amorphous In-Ga-Zn-O (In:Ga:Zn = 2:1:3), Zn atom (bonded to 4 O; 2.49 Å from the defect) at interstitial H (charge -1; as a hydroxyl; nearest metals Zn at 2.5 Å, Zn at 2.6 Å, Zn at 2.6 Å, Ga at 2.7 Å and In at 2.7 Å) by DFT (r2SCAN) (remark: such values missed their lab check; a learned potential made the glass; it may ionize in a larger cell; metals trap two of the electrons, and in HSE06 such forms are almost never as stable as charge +1; the sign means little, as η is near 1) → ⁶⁷Zn quadrupole coupling C_Q (eQV_zz/h) 15.7 MHz, asymmetry parameter η of the electric field gradient tensor 0.99
β-Si3N4(0001) surface with 6.0 NH2/nm² and 6.0 NH/nm², reaction N-H* + N-Sn(NMe2)3* → (N)2Sn(NMe2)2* + HNMe2 (later ligand exchange; following N-H* + Sn(NMe2)4 → N-Sn(NMe2)3* + HNMe2; the grafted Sn is bonded to one NH of the surface), cell area 1.50 nm² by RPBE//r²SCAN+rVV10 (remark: not checked against measurements) → reaction energy at the most stable site found, to the separated products 0.01 eV
bare monoclinic HfO2(-111), gain peak (mostly the C-H stretch of CH3 bonded to Si) in the infrared difference spectrum (after less before, reacting groups only, field normal to the surface, 20 cm-1 line width) of the step SiMe3Cl → SiMe3* + Cl*, 1.3 nm² cell by r²SCAN+rVV10 (remark: such values missed their lab check in r2SCAN+rVV10; the product may have lower forms) → harmonic vibrational wavenumber ν̃ 3059 cm⁻¹
wurtzite GaN (P63mc), Mo on Ga's site, charge +1, spin 1, about C3v symmetry, nucleus: Ga with 4 N at 1.93 to 1.99 Å, 3.17 Å from the atom with the most spin, mean of 3 alike by r²SCAN on HSE06 geometries → ⁶⁹Ga quadrupole coupling constant 16.0 MHz, Voronoi spin population of the atom 0.012 electrons
gaseous AlMe(hfac), name: (hexafluoroacetylacetonato)(methyl)aluminium by G0W0@ωB97X-D3(BJ)//ωB97X-D3(BJ) (remark: not checked against measurements) → ionization energy of occupied level 19, counted from the highest, degenerate levels grouped 16.7 eV, ionization energy of occupied level 20, counted from the highest, degenerate levels grouped 16.7 eV, ionization energy of occupied level 21, counted from the highest, degenerate levels grouped 17.4 eV, ionization energy of occupied level 22, counted from the highest, degenerate levels grouped 18.4 eV, ionization energy of occupied level 23, counted from the highest, degenerate levels grouped 18.9 eV, ionization energy of occupied level 24, counted from the highest, degenerate levels grouped 20.1 eV
amorphous In-Zn mixed oxide with a molar In-to-Zn ratio of 1:1, O atom (bonded to 2 In and 2 Zn; 3.97 Å from the defect) at an O vacancy holding two H (charge 0; as two H on metals; the missing O was bonded to 3 In; nearest metals In at 1.9 Å, In at 2.3 Å, In at 2.4 Å, Zn at 3.2 Å and Zn at 3.3 Å) by LAK on r²SCAN geometries (remark: such values missed their lab check; a learned potential made the glass; includes a lasting rearrangement of the glass) → ¹⁷O quadrupole coupling constant (C_Q) 3.25 MHz
Si(100)-(2×1), with one Cl on each dimer atom, etch step Cl2(g) → Cl (held as an anion, near the surface but with no covalent bond to it) + Cl (on the site's own Si and its neighbour Si), with the surface's Si-Si (the named bond) parted (the first reaction of Cl2 near the Si-Si dimer bond of (*Si)2(*SiCl)SiCl; biaxially strained by -2%), 1.14 nm² cell by transition-state theory on rev-vdW-DF2//r²SCAN+rVV10 (remark: r2SCAN+rVV10 missed its lab check on barriers; another bond may react more easily) → log base 10 of the number of barrier crossings per second per open site from the gas at 25 °C and 1 Torr -5.3, log base 10 of the number of barrier crossings per second per open site from the gas at 250 °C and 1 Torr -2.0, log base 10 of the number of barrier crossings per second per open site from the gas at 600 °C and 1 Torr -0.1, log10 of the forward rate constant (s⁻¹) at 25 °C, starting from the adsorbed reactant 1.7, log10 of the forward rate constant (s⁻¹) at 250 °C, starting from the adsorbed reactant 5.9
uncovered (0001) face of ruthenium, C atom (bonded to H, 2 C and Ru; one of 5 alike) of intact adsorbed Ru(EtCp)2, 0.99 nm⁻² coverage by RPBE ΔSCF on r²SCAN+rVV10 geometries (remark: not checked against measurements; at best metastable, as a reacted form is lower; the hole is probably overscreened in this small cell; a charge-transfer final state, so the main line may lie higher) → core-level C 1s binding-energy shift (relative to C bonded to H, 2 C and Ru in gaseous Ru(EtCp)2, a mean over 5 such atoms, after adding the adsorbate-free surface's work function) 0.35 eV
the reaction Si2H6* → 2 SiH3* on Si-terminated NiSi2(111) precovered with 7.8 CO per nm², 1.15 nm² cell by harmonic transition-state theory on r²SCAN+rVV10//rev-vdW-DF2 (remark: the same calculation in rev-vdW-DF2 missed its lab check on clean surfaces' barriers; the surface itself rearranges; the layer rearranges into a lower form than its reference; the layer has a lower arrangement that the search missed; counts from the reactant's rearranged layer; the top may be too high, as its layer is in a higher form than the reactant's; the layer is metastable) → log10 of the forward rate coefficient in s⁻¹ at 200 °C -3.7, log10 of the forward rate coefficient in s⁻¹ at 300 °C -1.1, log10 of the forward rate coefficient in s⁻¹ at 400 °C 0.7
cubic BAs (F-43m), Sr on B's site by DFT (r2SCAN) → d_NN(Sr–As) at q = +1 2.51 Å, distance of the Sr atom from the lattice site, charge +1 0.94 Å, d_NN(Sr–As) at q = 0 2.53 Å, distance of the Sr atom from the lattice site, charge 0 0.94 Å, d_NN(Sr–As) at q = -1 2.60 Å, distance of the Sr atom from the lattice site, charge -1 0.94 Å
Pt_5 on clean RuAl(110), adsorption only, no surface reaction by RPBE (remark: the same calculation in r2SCAN+rVV10 missed its lab check; a larger cell may hold a lower, longer shape) → energy of the non-flat (heaped or upright) geometry referenced to the flat-lying geometry 1.17 eV
ferroelectric NbLiO3 (R3c), point defect Ni_Nb by DFT (r2SCAN) (remark: this charge state isn't settled) → d_NN(Ni–O) at q = +2 1.81 Å, distance of the Ni atom from the lattice site, charge +2 0.48 Å, d_NN(Ni–O) at q = +1 1.83 Å, distance of the Ni atom from the lattice site, charge +1 0.37 Å, d_NN(Ni–O) at q = -2 1.90 Å, distance of the Ni atom from the lattice site, charge -2 0.12 Å